Calculations on amorphous Al61Sr25Ti14 oxide with r²SCAN+rVV10 (remark: a learned potential made the glass) yield a high-frequency dielectric constant ε$_{∞}$ of 3.06 and an ε(0) of 10.7. Calculations on silicon zinc boron aluminum oxide glass (Zn/(Si+Zn+B+Al) = 0.18, B/(Si+Zn+B+Al) = 0.16, Al/(Si+Zn+B+Al) = 0.13) with r²SCAN+rVV10 (remark: a learned potential made the glass) yield a high-frequency dielectric constant ε$_{∞}$ of 2.36 and an ε(0) of 5.30. Calculations on zinc tin indium tungsten oxide glass (Sn/(Zn+Sn+In+W) = 0.31, In/(Zn+Sn+In+W) = 0.2, W/(Zn+Sn+In+W) = 0.13) with r²SCAN+rVV10 (remark: a learned potential made the glass) yield a high-frequency dielectric constant ε$_{∞}$ of 4.29 and an ε(0) of 15.4. Calculations on Al-Y-O glass (cation ratio Al:Y = 77:23) with r²SCAN+rVV10 (remark: a learned potential made the glass) yield a high-frequency dielectric constant ε$_{∞}$ of 3.04 and an ε(0) of 11.0. Calculations on indium gallium zirconium oxide glass (Ga/(In+Ga+Zr) = 0.3, Zr/(In+Ga+Zr) = 0.26) with r²SCAN+rVV10 (remark: a learned potential made the glass) yield a high-frequency dielectric constant ε$_{∞}$ of 4.16 and an ε(0) of 16.9. Calculations on indium zinc aluminum oxide glass (In$_{0.79}$Zn$_{0.11}$Al$_{0.1}$O$_{1.445}$) with r²SCAN+rVV10 (remark: a learned potential made the glass) yield a high-frequency dielectric constant ε$_{∞}$ of 4.37 and an ε(0) of 16.7. Calculations on amorphous La81Al19 oxide with r²SCAN+rVV10 (remark: a learned potential made the glass) yield a high-frequency dielectric constant ε$_{∞}$ of 4.04 and an ε(0) of 23.1. With r²SCAN+rVV10, we obtain for titanium tantalum bismuth oxide glass (Ta/(Ti+Ta+Bi) = 0.25, Bi/(Ti+Ta+Bi) = 0.19) (remark: a learned potential made the glass) a high-frequency dielectric constant ε$_{∞}$ of 5.11 and an ε(0) of 29.2. With r²SCAN+rVV10, we obtain for tantalum silicon oxide glass (Si/(Ta+Si) = 0.4) (remark: a learned potential made the glass) a high-frequency dielectric constant ε$_{∞}$ of 3.35 and an ε(0) of 11.5. Calculations on silicon lithium aluminum oxide glass (Li/(Si+Li+Al) = 0.3, Al/(Si+Li+Al) = 0.16) with r²SCAN+rVV10 (remark: a learned potential made the glass) yield a high-frequency dielectric constant ε$_{∞}$ of 2.33 and an ε(0) of 5.52. With r²SCAN+rVV10, we obtain for Se-Si glass (17 at.% Si, balance Se) (remark: a learned potential made the glass) a high-frequency dielectric constant ε$_{∞}$ of 5.74 and an ε(0) of 7.03. With r²SCAN+rVV10, we obtain for aluminum yttrium oxide glass (Al$_{0.63}$Y$_{0.37}$O$_{1.5}$) (remark: a learned potential made the glass) a high-frequency dielectric constant ε$_{∞}$ of 3.24 and an ε(0) of 12.8. Calculations on Si-Te-S glass (31 at.% Te and 23 at.% S, balance Si) with r²SCAN+rVV10 (remark: a learned potential made the glass) yield a high-frequency dielectric constant ε$_{∞}$ of 7.59 and an ε(0) of 9.84. Calculations on GeSeS glass (atomic ratio Ge:Se:S = 30:30:40) with r²SCAN+rVV10 (remark: a learned potential made the glass) yield a high-frequency dielectric constant ε$_{∞}$ of 5.03 and an ε(0) of 6.75. With r²SCAN+rVV10, we obtain for amorphous La58Hf42 oxide (remark: a learned potential made the glass) a high-frequency dielectric constant ε$_{∞}$ of 4.25 and an ε(0) of 24.0. With r²SCAN+rVV10, we obtain for Ge-Se-Si glass (30 at.% Se and 26 at.% Si, balance Ge) (remark: a learned potential made the glass) a high-frequency dielectric constant ε$_{∞}$ of 14.6 and an ε(0) of 19.5. With r²SCAN+rVV10, we obtain for amorphous In46Zn35Sn19 oxide (remark: a learned potential made the glass) a high-frequency dielectric constant ε$_{∞}$ of 4.42 and an ε(0) of 15.3. Calculations on silicon hafnium lanthanum oxide glass (Hf/(Si+Hf+La) = 0.36, La/(Si+Hf+La) = 0.26) with r²SCAN+rVV10 (remark: a learned potential made the glass) yield a high-frequency dielectric constant ε$_{∞}$ of 3.47 and an ε(0) of 13.7. Calculations on amorphous Si56B29Al15 oxynitride with 30% N with r²SCAN+rVV10 (remark: a learned potential made the glass; the cells have voids) yield a high-frequency dielectric constant ε$_{∞}$ of 2.69 and an ε(0) of 5.44. Calculations on amorphous Ta74Al16Zr10 oxide with r²SCAN+rVV10 (remark: a learned potential made the glass) yield a high-frequency dielectric constant ε$_{∞}$ of 4.10 and an ε(0) of 19.0. With r²SCAN+rVV10, we obtain for Te-Sb glass (42 at.% Sb, balance Te) (remark: a learned potential made the glass) a high-frequency dielectric constant ε$_{∞}$ of 20.3 and an ε(0) of 60.4. Calculations on amorphous Hf64Ti36 oxide with r²SCAN+rVV10 (remark: a learned potential made the glass) yield a high-frequency dielectric constant ε$_{∞}$ of 4.73 and an ε(0) of 22.2. With r²SCAN+rVV10, we obtain for amorphous Sn59Al25Ga16 oxide (remark: a learned potential made the glass) a high-frequency dielectric constant ε$_{∞}$ of 3.93 and an ε(0) of 13.7. Calculations on tantalum gallium hafnium oxide glass (Ga/(Ta+Ga+Hf) = 0.17, Hf/(Ta+Ga+Hf) = 0.11) with r²SCAN+rVV10 (remark: a learned potential made the glass) yield a high-frequency dielectric constant ε$_{∞}$ of 4.15 and an ε(0) of 16.7.